Simulation summary

Hf2Mn4Ga3C3 (Cmcm, orthorhombic); r2SCAN meta-GGA; maximum local moment m_max: 2.41 μB; magnetization: 0.00 T; Fermi-level spin polarization magnitude: 0.00 %; energetic preference for ferromagnetism over the lowest-lying alternative ordering: -22 meV per magnetic atom
Rb4Ti2NH2OF15 (P1, triclinic); QSGW; theoretical VBM–CBM gap: 9.77 eV
ZnTi3V2N6 (Pc); r2SCAN meta-GGA; mean atomic volume: 9.7 A^3/atom
FeInHf2O6 (P-1, triclinic); r²SCAN+U; theoretical direct band gap: 2.53 eV
HfZnSi2 (Pmma); r2SCAN meta-GGA; volumetric mass density: 7.95 g/cm^3; energy above the convex hull of competing phases: 31 meV per atom; E_coh per atom: 4.69 eV atom⁻¹; DOS(EF): 0.22 per eV per atom
CoGaSe3 (Pmn21), no spin; r²SCAN+rVV10; enthalpy of formation: -0.48 eV atom⁻¹
Ca4NiO5 (Immm, orthorhombic); r²SCAN+U; mean atomic volume: 12.8 A^3/atom
Ba5CAs2 (P1, triclinic); r2SCAN meta-GGA; mean atomic volume: 39.9 A^3/atom
NaLiS (P-62m, hexagonal); AFQMC on cohesion (against r²SCAN+rVV10); cohesive energy correction ΔE_coh from AFQMC: 0.00 eV atom⁻¹
La4Zn5P (Cmcm); r2SCAN meta-GGA; enthalpy of formation: -0.61 eV atom⁻¹
Zn2SiO3Se (Pbcm, orthorhombic); r²SCAN+rVV10; volumetric mass density: 4.45 g/cm^3; E_coh per atom: 4.71 eV atom⁻¹
ScTi4P5 (Cmcm, orthorhombic); r²SCAN+rVV10; volumetric mass density: 4.06 g/cm^3; energy above the convex hull of competing phases: 37 meV per atom; E_coh per atom: 5.53 eV atom⁻¹; DOS(EF): 0.36 per eV per atom
MgTi3O4 (Pnma, orthorhombic); r²SCAN+U; mean atomic volume: 10.3 A^3/atom
Li10Ni7Co3O20 (C2/m, monoclinic); r²SCAN+U; total magnetic moment per atom: 0.00 μB/atom
Ga5RuO4 (P1, triclinic); r2SCAN meta-GGA; maximum local moment m_max: 0.25 μB; magnetization: 0.00 T; Fermi-level spin polarization magnitude: 0.00 %; energetic preference for ferromagnetism over the lowest-lying alternative ordering: -5 meV per magnetic atom
Sc2Ti3N6 (C2/m, monoclinic); r2SCAN meta-GGA; theoretical VBM–CBM gap: 0.21 eV